When a slab model of the (110) surface of titanium hydride (~8 Å thick) is calculated with DFT-PBE, the cell parameter a is 3.127 angstrom, the unit-cell parameter b is 4.423 angstrom and the geometric thickness (center to center of the outermost atoms) is 6.412 angstrom.

We ran DFT-PBEsol on InScZnO4 (space group R3m) and found that its cell parameter a is 3.401 angstrom, its c is 26.43 angstrom, its density ρ is 5.443 g/cc, its avg. NN distance rNN is 2.029 angstrom and its shortest interatomic distance d_min is 1.963 angstrom.

When Bi substituting for Se (site 1 of 3) in In2Ga2Se3Te (space group R3m) (1 in 12) is calculated with r²SCAN+D3(BJ), the cell parameter a is 3.982 angstrom, the c is 50.22 angstrom, the mean distance between the dopant and its 3 nearest neighbours is 2.673 angstrom and the volumetric strain based on volume per atom is 1.363 %.

We ran DFT-PBEsol on SnMgO2 (space group #11) and found that its cell parameter a is 4.990 angstrom, its unit-cell parameter b is 3.517 angstrom and its c is 7.475 angstrom.

When ReSTe (space group #160) is calculated with PBE+D3(BJ), the cell parameter a is 3.237 angstrom, the c is 19.67 angstrom, the density ρ is 9.651 g/cc, the avg. NN distance rNN is 2.500 angstrom and the mean interlayer spacing ⟨d⟩ is 6.557 angstrom.

When a carbon dopant on an arsenic site (site 2 of 6) in InAl3Ga2As6 (space group #156) (4.17% C doping) is calculated with DFT-PBEsol, the cell parameter a is 4.020 angstrom, the c is 19.89 angstrom, the mean distance between the dopant and its 4 nearest neighbours is 2.141 angstrom and the volumetric strain based on volume per atom is -2.433 %.

When an indium dopant on a zinc site (site 2 of 5) in MgZn5O6 (space group #156) (substituted fraction x = 1/15) is calculated with DFT-PBEsol, the cell parameter a is 3.271 angstrom, the c is 15.71 angstrom, the mean distance between the dopant and its 4 nearest neighbours is 2.100 angstrom and the volumetric strain based on volume per atom is 2.291 %.

When GeSi3 (space group #12) is calculated with DFT-r2SCAN, the cell parameter a is 7.770 angstrom, the unit-cell parameter b is 7.772 angstrom, the c is 6.727 angstrom, the density ρ is 3.141 g/cc, the avg. NN distance rNN is 2.365 angstrom and the β (conventional cell) is 125.2 °.

When In2GaAl2P5 (space group #160) is calculated with DFT-PBEsol, the cell parameter a is 3.976 angstrom, the c is 48.82 angstrom, the density ρ is 3.787 g/cc, the avg. NN distance rNN is 2.394 angstrom and the shortest interatomic distance d_min is 2.348 angstrom.

When an oxygen dopant on a fluorine site in tetragonal magnesium fluoride (6.25% O doping, -2.4% biaxial strain in the (001) plane) is calculated with DFT-PBEsol, the cell parameter a is 4.514 angstrom, the c is 3.117 angstrom, the mean distance between the dopant and its 3 nearest neighbours is 2.009 angstrom and the volumetric strain based on volume per atom is 0.350 %.

We ran rev-vdW-DF2 on germanium carbide (space group #187) and found that its cell parameter a is 3.234 angstrom, its c is 6.981 angstrom, its density ρ is 4.446 g/cc, its avg. NN distance rNN is 1.867 angstrom and its mean interlayer spacing ⟨d⟩ is 3.490 angstrom.

We ran DFT (LDA) on a hydrogen dopant on an oxygen site (next to 2 Ca and 2 Hf) in CaHf2O5 (space group #63) (substituted fraction x = 1/20) and found that its cell parameter a is 3.885 angstrom, its unit-cell parameter b is 10.62 angstrom, its c is 10.83 angstrom, its mean distance between the dopant and its 4 nearest neighbours is 2.290 angstrom and its volumetric strain based on volume per atom is 0.336 %.

When TaNbO5 (space group #8) is calculated with DFT-PBE, the cell parameter a is 13.05 angstrom, the unit-cell parameter b is 3.860 angstrom, the c is 3.952 angstrom, the density ρ is 5.904 g/cc, the avg. NN distance rNN is 1.886 angstrom and the β (conventional cell) is 90.51 °.

We ran DFT-PBEsol on a vanadium dopant on a tantalum site in TiTaC2 (space group #166) (substituted fraction x = 1/8) and found that its cell parameter a is 3.083 angstrom, its c is 30.10 angstrom, its mean distance between the dopant and its 6 nearest neighbours is 2.152 angstrom and its volumetric strain based on volume per atom is -1.225 %.

When Cd3Ga2GeO8 (space group Cm) is calculated with DFT-PBE, the cell parameter a is 18.33 angstrom, the unit-cell parameter b is 3.291 angstrom, the c is 5.964 angstrom, the density ρ is 6.315 g/cc, the avg. NN distance rNN is 2.002 angstrom and the β (conventional cell) is 98.04 °.

When Au3Ag3Sn2 (space group Amm2) is calculated with DFT-PBE, the cell parameter a is 5.085 angstrom, the unit-cell parameter b is 5.991 angstrom and the c is 10.28 angstrom.

When HfSn2S4Se2 (space group P3m1) is calculated with PBE+D3(BJ), the cell parameter a is 3.695 angstrom and the c is 17.67 angstrom.

When Sn4Si4C5Ge3 (space group Pm) is calculated with DFT-r2SCAN, the cell parameter a is 6.364 angstrom, the unit-cell parameter b is 3.533 angstrom, the c is 12.09 angstrom, the density ρ is 5.287 g/cc, the avg. NN distance rNN is 2.080 angstrom and the β (conventional cell) is 90.00 °.

We ran DFT-PBE on In substituting for Al (site 2 of 3) in WAl5 (space group P6322) (1 in 30) and found that its cell parameter a is 4.938 angstrom, its c is 8.909 angstrom, its mean distance between the dopant and its 12 nearest neighbours is 2.858 angstrom and its volumetric strain based on volume per atom is 1.404 %.

When Ge2STe (space group #8) is calculated with DFT-PBE, the cell parameter a is 7.470 angstrom, the unit-cell parameter b is 4.030 angstrom, the c is 6.892 angstrom, the density ρ is 5.155 g/cc, the avg. NN distance rNN is 2.601 angstrom and the β (conventional cell) is 108.8 °.

When NbWSTe3 (space group #156) is calculated with r²SCAN+rVV10, the cell parameter a is 3.497 angstrom and the c is 13.79 angstrom.

When an indium dopant on a magnesium site in MgZnO2 (space group #156) ((0001)-oriented, in-plane biaxial strain of -1.5%, 1 of 9 sites doped) is calculated with DFT-PBEsol, the cell parameter a is 3.218 angstrom, the c is 5.304 angstrom, the mean distance between the dopant and its 4 nearest neighbours is 2.087 angstrom and the volumetric strain based on volume per atom is 1.732 %.

In the lab, HfS2 (P-3m1) shows a = 3.622, c = 5.88 Å (C6). When 1T-hafnium disulfide is calculated with PBE+D3(BJ), the cell parameter a is 3.606 angstrom and the c is 5.768 angstrom.

We ran DFT-PBEsol on a 2D form of Pt4Se7Te and found that its cell parameter a is 3.765 angstrom, its unit-cell parameter b is 6.518 angstrom and its geometric thickness (center to center of the outermost atoms) is 7.758 angstrom.